Relaxed structures from a DFT study of a Si vacancy near the interface of nitrided SiO2 on the polar faces of 4H-SiC

They can include metastable forms and reference structures, such as a clean host or a free molecule. Learned potentials proposed many of the starting structures, and made any amorphous part.

A periodic cell (C83H3N13O62Si121, charge +1, net moment 1 μB), relaxed in r2SCAN:
282
Lattice="11.0972 0 0 -0.4268 11.089 0 -0.4669 -0.38 26.8402" pbc="T T T"
C 8.011 0.705 0.562
C 2.047 2.071 0.723
C 3.311 7.298 0.701
C 0.232 7.956 0.709
C 10.146 2.94 0.816
C 6.372 6.527 0.769
N 5.03 1.39 0.93
C 1.227 5.072 0.891
N 8.418 8.798 0.936
N 5.444 9.577 0.887
N 10.573 10.976 0.923
N 7.115 3.617 0.985
N 4.213 4.3 0.982
N 9.272 5.832 1.037
N 2.48 10.261 0.95
Si 9.745 1.135 1.33
Si 5.058 7.862 1.28
Si 2.02 8.566 1.33
Si 10.086 9.3 1.32
Si 7.14 10.02 1.284
Si 1.606 0.334 1.351
Si 6.706 1.911 1.357
Si 3.781 2.602 1.36
Si 0.779 3.341 1.435
Si 8.796 4.139 1.445
Si 5.865 4.789 1.443
Si 2.963 5.526 1.432
Si 8.08 7.084 1.437
Si 4.175 10.771 1.36
Si -0.146 6.264 1.498
C 5.018 7.777 3.201
C 2.031 8.51 3.248
C 7.171 10.029 3.224
C 4.178 10.743 3.25
C 1.618 0.4 3.262
C 9.704 1.115 3.25
C 6.734 1.862 3.251
C 3.738 2.609 3.26
C 0.758 3.343 3.305
C 8.849 4.088 3.314
C 5.877 4.84 3.311
C 2.896 5.577 3.303
C 8.015 7.072 3.317
C 10.185 9.257 3.272
C -0.115 6.314 3.36
Si 6.312 0.146 3.887
Si 3.334 0.889 3.882
Si 0.315 1.612 3.886
Si 8.43 2.347 3.902
Si 5.452 3.099 3.901
Si 2.468 3.839 3.913
Si 10.557 4.574 3.934
Si 7.579 5.334 3.935
Si 4.6 6.07 3.908
Si 1.604 6.797 3.911
Si 6.716 8.299 3.878
Si 3.754 9.018 3.856
Si 0.792 9.769 3.856
Si 8.884 10.455 3.919
Si 9.711 7.589 3.98
C 6.309 0.136 5.787
C 3.329 0.878 5.772
C 0.317 1.569 5.773
C 8.444 2.308 5.792
C 5.45 3.094 5.79
C 2.448 3.847 5.796
C 10.548 4.602 5.81
C 7.573 5.32 5.812
C 4.579 6.066 5.796
C 1.573 6.844 5.797
C 6.684 8.273 5.784
C 3.734 9.025 5.762
C 9.675 7.717 5.901
C 8.932 10.314 5.872
Si 1.639 0.382 6.37
Si 9.715 1.038 6.418
Si 6.725 1.855 6.423
Si 3.742 2.617 6.412
Si 0.74 3.344 6.412
Si 8.844 4.068 6.415
Si 5.859 4.825 6.427
Si 2.876 5.578 6.419
Si -0.148 6.367 6.435
Si 7.965 7.054 6.445
Si 4.997 7.776 6.428
Si 2.065 8.531 6.411
Si 7.133 9.972 6.435
Si 4.178 10.739 6.418
C 9.72 9.136 6.582
C 10.034 9.23 8.124
C 1.568 0.325 8.234
C 9.678 1.096 8.277
C 6.699 1.858 8.307
C 3.721 2.597 8.283
C 0.724 3.328 8.28
C 8.818 4.078 8.281
C 5.833 4.814 8.311
C 2.861 5.562 8.288
C -0.149 6.301 8.289
C 7.952 7.029 8.323
C 4.971 7.775 8.311
C 1.973 8.533 8.284
C 7.1 9.986 8.314
C 4.131 10.726 8.306
Si 7.97 0.62 8.941
Si 4.99 1.365 8.942
Si 2.018 2.07 8.867
Si 10.081 2.828 8.869
Si 7.12 3.587 8.942
Si 1.149 5.09 8.89
Si 9.247 5.795 8.938
Si 3.268 7.275 8.947
Si 0.241 8.03 8.891
Si 8.372 8.756 8.938
Si 2.424 10.235 8.95
Si -0.579 10.943 8.871
Si 4.13 4.322 8.95
Si 6.248 6.535 8.955
Si 5.401 9.49 8.957
C 2.023 2.051 10.728
C 10.07 2.825 10.712
C 1.147 5.099 10.745
C -0.13 -0.126 10.791
C 7.97 0.625 10.83
C 4.978 1.361 10.83
C 7.122 3.591 10.831
C 9.253 5.792 10.832
C 6.252 6.537 10.843
C 3.253 7.269 10.848
C 0.25 8.024 10.813
C 8.395 8.77 10.827
C 5.394 9.478 10.848
C 2.41 10.224 10.849
C 4.127 4.321 10.853
Si 0.715 3.325 11.147
Si 9.696 1.127 11.423
Si 6.685 1.867 11.447
Si 8.85 4.055 11.443
Si 7.97 7.038 11.441
Si 1.566 0.378 11.485
Si 3.686 2.591 11.46
Si 5.847 4.814 11.487
Si 2.825 5.535 11.49
Si -0.14 6.276 11.476
Si 4.964 7.746 11.496
Si 1.957 8.493 11.472
Si 10.096 9.271 11.467
Si 7.101 9.992 11.459
Si 4.124 10.722 11.465
C 0.724 3.32 12.87
C 9.714 1.158 13.322
C 6.669 1.876 13.312
C 7.98 7.051 13.302
C 7.093 10 13.342
C 4.12 10.707 13.349
C 3.672 2.603 13.367
C 8.888 4.041 13.357
C 5.888 4.824 13.396
C 2.809 5.498 13.425
C -0.142 6.251 13.431
C 4.947 7.715 13.412
C 1.946 8.48 13.355
C 10.096 9.305 13.374
C 1.574 0.407 13.477
Si 0.344 1.83 13.894
Si 8.394 2.347 13.925
Si 2.199 3.729 13.891
Si -0.387 4.377 13.897
Si 7.649 5.323 13.931
Si 3.663 8.978 13.923
Si 8.789 10.544 13.944
Si 6.239 0.153 13.953
Si 3.317 0.881 14.006
Si 5.408 3.121 13.996
Si 9.66 7.578 13.958
Si 6.68 8.255 13.975
Si 4.535 5.956 14.062
Si 1.551 6.73 14.082
Si 0.7 9.737 14.066
C 0.72 3.292 15.191
O 7.946 5.447 15.542
H 6.687 8.247 15.455
O 3.466 8.944 15.543
O 3.624 0.964 15.629
O 8.382 2.178 15.562
O 8.542 10.728 15.579
N 6.287 0.403 15.694
O 4.539 5.675 15.701
N 9.492 7.775 15.668
N 5.361 3.099 15.755
N 0.72 9.428 15.812
N 1.622 6.797 15.859
Si 7.912 0.744 16.2
Si 5.042 1.459 16.301
H 0.702 3.268 16.28
Si 2.118 8.441 16.297
Si 8.981 6.317 16.437
Si 5.007 4.495 16.742
O 10.356 5.443 16.697
Si -0.636 8.778 16.701
Si 0.606 6.256 17.183
O 6.124 5.173 17.714
O 0.023 7.687 17.721
O 7.911 0.86 17.777
O 3.916 3.931 17.844
O 8.226 6.767 17.761
O 2.584 8.432 17.82
O 9.754 9.694 17.832
O 4.895 1.512 17.916
Si 6.876 6.346 18.534
O 1.159 5.66 18.609
O 5.961 7.674 18.7
O 0.28 0.65 18.833
Si 3.994 2.589 18.766
O 2.509 1.996 18.976
Si 10.009 10.469 19.226
Si 7.62 0.381 19.286
O 6.025 10.339 19.335
Si 2.467 8.858 19.361
O 2.077 10.427 19.379
Si 1.72 0.743 19.576
Si 5.535 8.834 19.75
O 9.001 -0.248 19.8
O 7.438 5.807 19.944
Si 0.685 6.378 20.03
O 3.945 8.77 19.996
O 7.414 1.732 20.144
O 10.145 6.216 20.119
O 1.429 7.84 20.092
O 4.628 2.799 20.229
O -0.376 9.806 20.566
Si 8.811 5.516 20.755
O 8.938 3.889 20.866
O 1.417 0.864 21.179
O 6.221 8.445 21.155
Si 7.928 2.708 21.344
O 1.196 5.662 21.4
Si 5.14 2.617 21.748
Si 0.213 10.67 21.832
O 6.559 3.388 21.908
O 5.451 1.075 22.169
O 8.586 6.128 22.228
O 7.594 10.427 22.168
O 8.658 1.836 22.506
Si 6.607 9.204 22.511
O 10.531 0.036 22.783
O 4.006 3.128 22.768
O 1.269 9.907 22.804
Si 8.976 0.326 23.002
Si 1.311 5.787 23.002
O 5.315 9.807 23.27
Si 5.289 0.238 23.544
Si 7.744 6.611 23.496
O 2.375 6.922 23.451
O 7.347 8.163 23.458
O 1.85 4.379 23.558
O 6.41 5.708 23.681
O -0.071 6.136 23.758
O 3.727 0.232 23.882
Si 3.205 3.672 24.047
Si 2.045 10.361 24.159
O 8.635 0.013 24.577
O 4.606 7.323 24.741
O 6.148 0.865 24.796
O 4.214 4.688 24.805
Si 5.317 5.865 24.848
O 8.651 6.54 24.817
Si 3.007 7.53 24.797
O 2.581 9.063 24.941
O 1.518 0.134 25.139
O 2.666 2.545 25.082
Si 10.139 6.058 25.107
O -0.04 2.167 25.221
O 8.28 2.37 25.367
Si 7.615 0.865 25.513
O 9.993 4.477 25.49
Si 1.44 1.66 25.678
Si 9.745 2.915 25.83
O 2.524 6.716 26.134
O -0.285 7.154 26.146
O 6.166 5.864 26.224
H 0.787 4.71 26.64

A periodic cell (C83H3N13O62Si121, charge +1, net moment 1 μB), relaxed in r2SCAN:
282
Lattice="11.0972 0 0 -0.4268 11.089 0 -0.4669 -0.38 26.8402" pbc="T T T"
C 7.987 0.672 0.562
C 2.018 2.025 0.73
C 3.277 7.272 0.716
C 0.2 7.917 0.712
C 10.125 2.903 0.813
C 6.333 6.489 0.769
N 5 1.353 0.937
C 1.207 5.031 0.88
N 8.373 8.753 0.921
N 5.413 9.547 0.898
N 7.085 3.579 0.98
N 4.182 4.259 0.983
N 9.241 5.791 1.025
N 2.447 10.224 0.969
N 10.536 10.921 0.951
Si 9.722 1.098 1.336
Si 5.023 7.834 1.289
Si 10.039 9.244 1.328
Si 7.111 9.989 1.28
Si 1.573 0.291 1.391
Si 6.676 1.873 1.357
Si 3.748 2.561 1.369
Si 0.759 3.3 1.431
Si 8.767 4.097 1.433
Si 5.831 4.748 1.437
Si 2.938 5.493 1.431
Si 8.047 7.044 1.411
Si 1.983 8.534 1.362
Si 4.139 10.737 1.377
Si -0.171 6.219 1.472
C 4.987 7.756 3.211
C 7.15 10.005 3.228
C 1.567 0.34 3.289
C 9.686 1.089 3.251
C 6.707 1.828 3.252
C 3.704 2.566 3.268
C 0.744 3.305 3.299
C 8.823 4.048 3.302
C 5.842 4.8 3.306
C 2.874 5.547 3.303
C -0.127 6.245 3.34
C 7.967 7.015 3.306
C 1.969 8.49 3.273
C 10.112 9.175 3.28
C 4.144 10.713 3.266
Si 6.284 0.115 3.893
Si 3.283 0.845 3.907
Si 0.301 1.584 3.904
Si 8.404 2.313 3.899
Si 5.419 3.06 3.902
Si 2.45 3.81 3.916
Si 10.539 4.513 3.916
Si 7.541 5.278 3.915
Si 4.576 6.045 3.905
Si 1.586 6.771 3.91
Si 9.672 7.463 3.922
Si 6.693 8.28 3.864
Si 3.698 8.993 3.876
Si 0.676 9.715 3.949
Si 8.873 10.438 3.921
C 6.32 0.106 5.791
C 3.296 0.856 5.798
C 0.309 1.615 5.792
C 8.415 2.315 5.79
C 5.432 3.073 5.791
C 2.446 3.833 5.8
C 10.528 4.543 5.792
C 7.553 5.283 5.791
C 4.569 6.06 5.793
C 1.542 6.802 5.796
C 6.725 8.268 5.769
C 3.676 9.002 5.781
C 0.547 9.741 5.887
C 9.007 10.386 5.872
Si 1.576 0.382 6.427
Si 9.717 1.103 6.423
Si 6.711 1.84 6.425
Si 3.726 2.591 6.418
Si 0.743 3.331 6.418
Si 8.825 4.045 6.413
Si 5.833 4.806 6.424
Si 2.863 5.561 6.419
Si -0.142 6.25 6.386
Si 7.946 6.989 6.396
Si 4.98 7.779 6.424
Si 1.944 8.53 6.448
Si 7.199 9.975 6.433
Si 4.157 10.719 6.423
C 10.225 9.652 6.576
C 10.142 9.341 8.12
C -0.16 6.346 8.243
C 1.598 0.395 8.293
C 9.696 1.131 8.287
C 6.709 1.87 8.309
C 3.739 2.618 8.292
C 0.736 3.359 8.29
C 8.826 4.097 8.277
C 5.852 4.832 8.304
C 2.876 5.58 8.287
C 8.015 7.063 8.265
C 4.997 7.79 8.303
C 2.012 8.528 8.322
C 7.133 10.007 8.305
C 4.149 10.736 8.313
Si -0.103 -0.066 8.932
Si 7.994 0.646 8.942
Si 5.002 1.378 8.946
Si 2.044 2.104 8.9
Si 10.096 2.858 8.879
Si 7.131 3.6 8.941
Si 1.163 5.117 8.876
Si 9.266 5.812 8.926
Si 6.275 6.561 8.927
Si 0.281 8.074 8.889
Si 8.45 8.81 8.876
Si 4.146 4.341 8.951
Si 3.29 7.295 8.957
Si 5.428 9.508 8.95
Si 2.438 10.257 8.961
C 10.09 2.858 10.72
C 1.161 5.137 10.735
C -0.102 -0.075 10.833
C 7.995 0.654 10.83
C 4.997 1.385 10.836
C 2.05 2.095 10.754
C 7.142 3.614 10.829
C 9.274 5.818 10.817
C 6.289 6.567 10.819
C 0.272 8.052 10.812
C 8.442 8.802 10.784
C 5.423 9.502 10.842
C 4.15 4.351 10.853
C 3.285 7.291 10.855
C 2.431 10.252 10.863
Si 0.735 3.36 11.155
Si 9.715 1.165 11.441
Si 6.705 1.891 11.449
Si 8.869 4.084 11.443
Si 8.003 7.075 11.419
Si 7.134 10.016 11.442
Si 1.597 0.418 11.507
Si 3.71 2.622 11.471
Si 5.871 4.843 11.477
Si 2.847 5.564 11.489
Si -0.122 6.308 11.473
Si 4.993 7.771 11.49
Si 1.984 8.518 11.473
Si 10.127 9.306 11.467
Si 4.148 10.745 11.468
C 0.742 3.357 12.877
C 9.733 1.193 13.335
C 6.691 1.903 13.313
C 8.006 7.084 13.283
C 7.122 10.026 13.329
C 3.695 2.633 13.376
C 8.906 4.073 13.358
C 5.909 4.854 13.388
C 2.828 5.526 13.422
C -0.124 6.281 13.427
C 4.974 7.74 13.408
C 1.968 8.505 13.357
C 10.119 9.334 13.374
C 4.144 10.731 13.353
C 1.599 0.439 13.492
Si 6.264 0.177 13.949
Si 0.365 1.864 13.901
Si 8.413 2.379 13.934
Si 2.22 3.76 13.896
Si -0.369 4.41 13.903
Si 7.666 5.357 13.92
Si 3.686 9.001 13.924
Si 8.812 10.574 13.944
Si 3.342 0.908 14.013
Si 5.43 3.148 13.996
Si 9.681 7.608 13.953
Si 6.706 8.284 13.965
Si 4.556 5.982 14.058
Si 1.569 6.755 14.08
Si 0.723 9.765 14.07
C 0.74 3.327 15.197
H 6.72 8.274 15.445
O 7.951 5.488 15.532
O 3.487 8.955 15.545
O 3.648 0.985 15.636
O 8.398 2.207 15.571
O 8.562 10.754 15.578
N 6.312 0.424 15.691
O 4.551 5.69 15.695
N 9.506 7.803 15.663
N 5.385 3.12 15.754
N 0.741 9.448 15.815
N 1.633 6.815 15.857
Si 7.933 0.768 16.202
Si 5.068 1.48 16.301
H 0.723 3.299 16.287
Si 2.137 8.455 16.297
Si 8.989 6.348 16.431
Si 5.019 4.51 16.74
O 10.36 5.468 16.688
Si -0.62 8.801 16.699
Si 0.613 6.275 17.179
O 6.138 5.187 17.706
O 0.033 7.706 17.719
O 7.925 0.873 17.78
O 3.929 3.943 17.842
O 8.233 6.793 17.757
O 2.599 8.434 17.822
O 9.764 9.716 17.826
O 4.92 1.531 17.917
Si 6.885 6.361 18.528
O 1.157 5.669 18.605
O 5.961 7.682 18.692
O 0.285 0.667 18.84
Si 4.006 2.599 18.765
O 2.524 1.997 18.973
Si 10.015 10.484 19.224
Si 7.625 0.388 19.286
O 6.031 10.345 19.331
Si 2.473 8.861 19.362
O 2.078 10.428 19.372
Si 1.73 0.748 19.578
Si 5.539 8.841 19.746
O 9.006 -0.239 19.802
O 7.445 5.811 19.934
Si 0.686 6.381 20.03
O 3.95 8.78 20
O 7.412 1.735 20.149
O 10.146 6.218 20.125
O 1.436 7.84 20.093
O 4.63 2.809 20.234
O -0.372 9.81 20.559
Si 8.809 5.518 20.755
O 8.932 3.89 20.873
O 6.232 8.442 21.146
O 1.428 0.861 21.182
Si 7.924 2.707 21.352
O 1.196 5.658 21.398
Si 5.135 2.611 21.754
Si 0.215 10.668 21.829
O 6.554 3.38 21.922
O 5.443 1.066 22.164
O 8.568 6.128 22.226
O 7.593 10.419 22.17
O 8.655 1.831 22.51
Si 6.604 9.196 22.508
O 10.531 0.035 22.779
O 3.996 3.107 22.776
O 1.264 9.893 22.798
Si 8.975 0.319 23.003
Si 1.297 5.768 23.001
O 5.304 9.794 23.255
Si 5.277 0.223 23.536
O 1.832 4.355 23.55
Si 7.723 6.601 23.495
O 2.354 6.901 23.464
O 7.332 8.154 23.463
O 6.385 5.701 23.678
O -0.093 6.107 23.751
O 3.716 0.218 23.877
Si 3.184 3.648 24.05
Si 2.036 10.344 24.155
O 8.632 0 24.577
O 6.136 0.84 24.792
O 4.189 4.671 24.807
Si 5.293 5.847 24.846
O 8.629 6.513 24.815
O 4.584 7.305 24.753
Si 2.985 7.513 24.81
O 2.571 9.05 24.941
O 1.504 0.11 25.133
O 2.642 2.525 25.09
Si 10.118 6.029 25.1
O -0.058 2.137 25.222
O 8.258 2.349 25.369
Si 7.599 0.84 25.513
O 9.974 4.448 25.486
Si 1.421 1.629 25.684
Si 9.727 2.886 25.827
O 2.494 6.705 26.144
O -0.307 7.12 26.145
O 6.139 5.835 26.225
H 0.777 4.666 26.629

A periodic cell (C83H3N13O62Si121, charge +2), relaxed in r2SCAN:
282
Lattice="11.0972 0 0 -0.4268 11.089 0 -0.4669 -0.38 26.8402" pbc="T T T"
C 7.987 0.675 0.56
C 2.018 2.027 0.727
C 3.276 7.274 0.716
C 0.2 7.919 0.703
C 10.125 2.905 0.809
C 6.333 6.488 0.767
N 5 1.354 0.938
C 1.209 5.033 0.878
N 8.371 8.755 0.917
N 5.417 9.551 0.903
N 10.537 10.924 0.945
N 7.084 3.58 0.982
N 4.181 4.261 0.986
N 9.241 5.792 1.027
N 2.448 10.227 0.971
Si 9.721 1.102 1.322
Si 5.024 7.835 1.282
Si 10.039 9.247 1.304
Si 7.112 9.994 1.27
Si 1.575 0.295 1.377
Si 6.676 1.873 1.351
Si 3.747 2.562 1.361
Si 0.759 3.301 1.423
Si 8.767 4.096 1.425
Si 5.83 4.749 1.433
Si 2.938 5.496 1.427
Si 8.046 7.045 1.402
Si 1.982 8.537 1.357
Si 4.141 10.74 1.372
Si -0.17 6.219 1.461
C 9.69 1.093 3.248
C 6.707 1.828 3.25
C 4.988 7.758 3.211
C 7.155 10.007 3.236
C 1.566 0.345 3.286
C 3.703 2.567 3.267
C 0.745 3.31 3.296
C 8.823 4.048 3.3
C 5.842 4.8 3.306
C 2.874 5.551 3.302
C -0.126 6.247 3.336
C 7.968 7.016 3.307
C 1.965 8.496 3.28
C 10.112 9.177 3.267
C 4.145 10.714 3.266
Si 6.285 0.117 3.891
Si 3.284 0.846 3.898
Si 0.303 1.592 3.893
Si 8.402 2.313 3.89
Si 5.418 3.06 3.898
Si 2.451 3.813 3.911
Si 10.538 4.514 3.91
Si 7.541 5.277 3.91
Si 4.577 6.046 3.902
Si 1.586 6.772 3.907
Si 9.675 7.466 3.889
Si 6.694 8.28 3.862
Si 3.699 8.995 3.874
Si 0.668 9.725 3.926
Si 8.882 10.444 3.897
C 6.321 0.104 5.792
C 3.289 0.846 5.794
C 0.309 1.618 5.788
C 8.415 2.303 5.786
C 5.43 3.069 5.789
C 2.446 3.835 5.797
C 10.528 4.543 5.789
C 7.553 5.278 5.79
C 4.571 6.061 5.792
C 1.539 6.806 5.795
C 6.728 8.269 5.769
C 3.671 9.003 5.782
C 0.499 9.722 5.896
C 9.036 10.348 5.882
Si 1.579 0.409 6.434
Si 9.726 1.13 6.431
Si 6.706 1.838 6.428
Si 3.724 2.593 6.419
Si 0.746 3.341 6.417
Si 8.827 4.044 6.415
Si 5.831 4.803 6.426
Si 2.866 5.562 6.42
Si -0.142 6.246 6.389
Si 7.936 6.982 6.405
Si 4.977 7.777 6.426
Si 7.184 9.971 6.447
Si 4.157 10.714 6.426
Si 1.952 8.521 6.461
C 10.227 9.679 6.575
C 10.135 9.327 8.059
C -0.161 6.347 8.245
C 1.596 0.392 8.29
C 9.693 1.128 8.285
C 6.708 1.871 8.308
C 3.738 2.617 8.29
C 0.735 3.357 8.287
C 8.825 4.097 8.275
C 5.851 4.832 8.304
C 2.876 5.579 8.287
C 8.015 7.064 8.268
C 4.998 7.79 8.304
C 2.018 8.529 8.325
C 7.124 10.011 8.308
C 4.147 10.738 8.313
Si -0.098 -0.04 8.935
Si 7.984 0.649 8.949
Si 2.046 2.11 8.905
Si 10.095 2.865 8.884
Si 7.129 3.601 8.946
Si 1.166 5.116 8.882
Si 9.266 5.811 8.932
Si 6.271 6.559 8.935
Si 0.299 8.066 8.89
Si 8.427 8.811 8.877
Si 5.001 1.379 8.952
Si 4.146 4.341 8.955
Si 3.295 7.29 8.965
Si 5.42 9.507 8.959
Si 2.444 10.256 8.969
C 10.09 2.856 10.72
C 1.16 5.135 10.735
C -0.105 -0.085 10.82
C 7.992 0.653 10.829
C 4.996 1.385 10.836
C 2.048 2.092 10.753
C 7.141 3.614 10.829
C 9.274 5.816 10.817
C 6.287 6.565 10.821
C 0.271 8.051 10.804
C 8.441 8.802 10.777
C 5.421 9.5 10.844
C 4.149 4.349 10.853
C 3.284 7.289 10.856
C 2.432 10.251 10.862
Si 0.734 3.359 11.16
Si 9.71 1.163 11.443
Si 8.867 4.082 11.45
Si 8.001 7.071 11.422
Si 7.131 10.015 11.447
Si 1.6 0.415 11.511
Si 6.702 1.892 11.454
Si 3.71 2.621 11.477
Si 5.87 4.841 11.484
Si 2.847 5.562 11.496
Si -0.123 6.304 11.478
Si 4.992 7.769 11.498
Si 1.984 8.517 11.477
Si 10.124 9.299 11.47
Si 4.149 10.745 11.474
C 0.741 3.357 12.879
C 9.734 1.19 13.33
C 6.691 1.902 13.313
C 8.005 7.084 13.281
C 7.121 10.024 13.328
C 3.694 2.632 13.376
C 8.906 4.071 13.358
C 5.908 4.852 13.389
C 2.827 5.524 13.423
C -0.124 6.28 13.425
C 4.974 7.739 13.409
C 1.967 8.504 13.354
C 10.118 9.332 13.369
C 4.144 10.73 13.353
C 1.597 0.437 13.487
Si 0.365 1.863 13.903
Si 8.412 2.377 13.935
Si 2.219 3.759 13.9
Si -0.369 4.409 13.908
Si 7.666 5.357 13.923
Si 3.685 9 13.926
Si 8.811 10.571 13.945
Si 6.264 0.176 13.954
Si 3.342 0.907 14.016
Si 5.43 3.147 14.003
Si 9.68 7.607 13.957
Si 6.706 8.282 13.968
Si 4.555 5.98 14.064
Si 1.569 6.755 14.085
Si 0.723 9.761 14.072
C 0.74 3.323 15.199
H 6.72 8.275 15.447
O 7.952 5.49 15.53
O 3.484 8.957 15.544
O 3.648 0.983 15.635
O 8.402 2.203 15.569
O 8.562 10.753 15.575
N 6.312 0.424 15.691
O 4.55 5.688 15.696
N 9.503 7.806 15.662
N 5.385 3.119 15.756
N 0.74 9.447 15.811
N 1.634 6.815 15.855
Si 7.934 0.766 16.207
Si 5.067 1.479 16.307
H 0.722 3.294 16.288
Si 2.136 8.455 16.302
Si 8.989 6.349 16.434
Si 5.02 4.51 16.747
O 10.363 5.469 16.678
Si -0.621 8.803 16.701
Si 0.614 6.273 17.18
O 6.143 5.189 17.705
O 0.033 7.705 17.715
O 7.925 0.873 17.783
O 3.929 3.942 17.844
O 8.234 6.795 17.758
O 2.601 8.432 17.822
O 9.767 9.72 17.825
O 4.918 1.531 17.919
Si 6.886 6.362 18.532
O 1.157 5.668 18.603
O 5.961 7.682 18.693
O 0.283 0.669 18.846
Si 4.005 2.6 18.771
O 2.524 1.998 18.976
Si 10.015 10.484 19.228
Si 7.625 0.385 19.29
O 6.028 10.345 19.33
Si 2.474 8.861 19.364
O 2.076 10.428 19.367
Si 1.73 0.748 19.581
Si 5.539 8.841 19.747
O 9.004 -0.247 19.803
O 7.448 5.811 19.936
Si 0.689 6.379 20.031
O 3.95 8.78 20.002
O 10.15 6.216 20.128
O 1.435 7.839 20.091
O 7.414 1.733 20.152
O 4.633 2.812 20.236
O -0.371 9.807 20.56
Si 8.812 5.516 20.756
O 8.936 3.888 20.873
O 6.233 8.443 21.146
O 1.434 0.856 21.186
Si 7.929 2.706 21.353
O 1.205 5.656 21.397
Si 5.139 2.612 21.755
Si 0.218 10.664 21.83
O 6.559 3.378 21.927
O 5.44 1.065 22.165
O 8.57 6.123 22.229
O 7.592 10.422 22.175
O 8.661 1.832 22.514
Si 6.604 9.197 22.508
O 10.535 0.031 22.783
O 4.004 3.112 22.781
O 1.265 9.887 22.802
Si 8.981 0.32 23.001
Si 1.305 5.766 22.998
O 5.304 9.792 23.259
Si 5.275 0.221 23.533
Si 7.722 6.602 23.492
O 2.365 6.896 23.468
O 7.333 8.156 23.465
O 1.833 4.354 23.556
O 6.382 5.705 23.68
O -0.086 6.112 23.748
O 3.716 0.215 23.886
Si 3.187 3.65 24.051
Si 2.035 10.34 24.156
O 8.639 0.006 24.58
O 6.133 0.841 24.793
O 4.186 4.674 24.818
Si 5.293 5.847 24.849
O 8.628 6.512 24.816
O 4.585 7.308 24.786
Si 2.985 7.513 24.814
O 2.567 9.048 24.951
O 1.504 0.106 25.14
O 2.646 2.527 25.095
Si 10.12 6.031 25.088
O -0.058 2.138 25.221
O 8.254 2.357 25.372
Si 7.599 0.845 25.5
O 9.979 4.453 25.49
Si 1.423 1.629 25.674
Si 9.727 2.889 25.817
O -0.306 7.12 26.142
O 6.147 5.824 26.229
O 2.483 6.707 26.151
H 0.779 4.669 26.627
